Calculated properties

rev-vdW-DF2 gives a (001)-oriented Ba2CuO4 surface (I4/mmm, #139) (19.1 Å film) a DOS near EF (about ±0.2 eV) of 0.693 states/eV per atom.

HSE12 predicts that the (100) surface of Ag3CuIn (Pnma) (13.9 Å film) (remark: doubtful) has a DOS near EF (about ±0.2 eV) of 0.269 states/eV per atom.

r²SCAN gives a (100)-oriented Hf2TiN3 surface (P21/m, #11) (16.2 Å film) a DOS near EF (about ±0.2 eV) of 0.394 states/eV per atom.

GGA-PBEsol predicts that a (100)-oriented MgMnGe surface (P4/nmm, #129) (5.7 Å film) has a DOS near EF (about ±0.2 eV) of 0.685 states/eV per atom, a spin polarisation near the Fermi level of -9.57 % and a largest local spin magnetic moment μ_spin of 2.746 μ_B.

r²SCAN predicts that the (001) surface of Pt6Cu5As (Immm) (11.8 Å film) has a DOS near EF (about ±0.2 eV) of 0.486 states/eV per atom.

GGA-PBEsol gives the (10-10) surface of Ca2RhZn3 (P63/mmc) (9.2 Å film) a DOS near EF (about ±0.2 eV) of 0.568 states/eV per atom.

HSE gives a (001)-oriented RuNi5 surface (Pmmn, #59) (10.0 Å film) a DOS near EF (about ±0.2 eV) of 0.243 states/eV per atom, a spin polarisation near the Fermi level of -15.00 % and a largest local spin magnetic moment μ_spin of 2.247 μ_B.

optB88-vdW predicts that a (101)-oriented Ti4IrRh surface (P4/mmm, #123) (8.7 Å film) has a DOS near EF (about ±0.2 eV) of 0.896 states/eV per atom.

r2SCAN+SOC predicts that a (010)-oriented PdGa3Sn surface (P21/m, #11) (5.8 Å film) (remark: doubtful) has a DOS near EF (about ±0.2 eV) of 0.372 states/eV per atom.

HSE12s gives La5As4Bi (I4/mmm, #139) a DOS near EF (about ±0.2 eV) of 0.051 states/eV per atom.

HSE gives a (110)-oriented inverse Heusler Mn2CoGa surface (F-43m, #216) (6.0 Å film) a DOS near EF (about ±0.2 eV) of 0.274 states/eV per atom, a spin polarisation near the Fermi level of 22.67 % and a largest local spin magnetic moment μ_spin of 3.978 μ_B.

WC predicts that a slab cut parallel to the (110) plane of PtHg (about 8 Å thick, with Cd for the outermost Hg) has a DOS near EF (about ±0.2 eV) of 0.358 states/eV per atom.

LDA predicts that Ti6CoCu (I4/mmm, #139) has a DOS near EF (about ±0.2 eV) of 1.034 states/eV per atom.

r2SCAN+SOC gives a (110)-oriented Zr5Mo surface (P4/mmm, #123) (7.0 Å film) a DOS near EF (about ±0.2 eV) of 1.469 states/eV per atom.

r²SCAN predicts that the (010) surface of Zr4Co (Ibam) (6.3 Å film) has a DOS near EF (about ±0.2 eV) of 1.420 states/eV per atom.

AM05 predicts that Co5Ni2 (C2/m, #12) has a DOS near EF (about ±0.2 eV) of 1.053 states/eV per atom, a spin polarisation near the Fermi level of -70.68 % and a largest local spin magnetic moment μ_spin of 1.616 μ_B.

HISS predicts that a (001)-oriented Ca4In2O surface (I41/amd, #141) (6.8 Å film) (remark: doubtful) has a DOS near EF (about ±0.2 eV) of 0.534 states/eV per atom.

GGA-PBEsol predicts that MnRhCoGa (F-43m, #216) has a DOS near EF (about ±0.2 eV) of 0.503 states/eV per atom, a mean carrier speed at the Fermi energy of 2.097 10⁵ m/s, a spin polarisation near the Fermi level of 79.19 %, a Hill-averaged shear modulus GH of 92.61 GPa, a Young's modulus E in the Hill approximation of 242.9 GPa and an elastic tensor component C11 of 287.9 GPa.

r2SCAN+rVV10 predicts that a (101)-oriented La3Zn2 surface (I4/mmm, #139) (11.0 Å film) has a DOS near EF (about ±0.2 eV) of 1.081 states/eV per atom.

v2-sregTM gives BaAu3Ge (I4mm, #107) a DOS near EF (about ±0.2 eV) of 0.431 states/eV per atom.

r2SCAN+SOC predicts that a (100)-oriented LaAuZn2Ge surface (I4mm, #107) (6.3 Å film) has a DOS near EF (about ±0.2 eV) of 0.479 states/eV per atom.

GGA-PBEsol gives the (100) surface of MgMnP (P4/nmm) (9.3 Å film) a DOS near EF (about ±0.2 eV) of 0.556 states/eV per atom, a spin polarisation near the Fermi level of 9.04 % and a largest local spin magnetic moment μ_spin of 2.273 μ_B.

HSE predicts that PdNi2Sn4 (R-3m, #166) has a DOS near EF (about ±0.2 eV) of 0.275 states/eV per atom.

HSE gives a (101)-oriented Hf4MoGe3 surface (I4/mcm, #140) (9.3 Å film) a DOS near EF (about ±0.2 eV) of 0.426 states/eV per atom.

LDA predicts that a (100)-oriented SrAg2SbAs surface (P4/nmm, #129) (11.5 Å film) has a DOS near EF (about ±0.2 eV) of 0.478 states/eV per atom.

HISS gives a (100)-oriented EuCuGa3 surface (I4mm, #107) (4.2 Å film) (remark: not the ground state; doubtful) a DOS near EF (about ±0.2 eV) of 0.513 states/eV per atom.

r2SCAN+SOC predicts that a (10-10)-oriented La3AuAl3Si2 surface (P-62m, #189) (12.5 Å film) has a DOS near EF (about ±0.2 eV) of 0.377 states/eV per atom.

r²SCAN predicts that a (110) film of TiRu2Ge (about 8 Å thick) has a DOS near EF (about ±0.2 eV) of 0.468 states/eV per atom.

r2SCAN+SOC predicts that a (110)-oriented Ca2PdIn surface (P4/mmm, #123) (9.9 Å film) has a DOS near EF (about ±0.2 eV) of 0.428 states/eV per atom.

r²SCAN gives a (11-20)-oriented V2GaC surface (R3m, #160) (7.2 Å film) a DOS near EF (about ±0.2 eV) of 0.648 states/eV per atom.

r²SCAN predicts that a (001)-oriented B19 VPt surface (Pmma, #51) (9.5 Å film) has a DOS near EF (about ±0.2 eV) of 1.235 states/eV per atom.

r²SCAN predicts that a (010)-oriented LuNi surface (Pnma, #62) (6.0 Å film) has a DOS near EF (about ±0.2 eV) of 0.539 states/eV per atom.